{"compound": "Cu(110) [Fm3̄m]/Te(101̄0) [P3₁21]", "method": "r2SCAN+rVV10", "shortest interatomic distance across the interface [Å]": 2.55, "interface dipole potential [eV]": 0.21}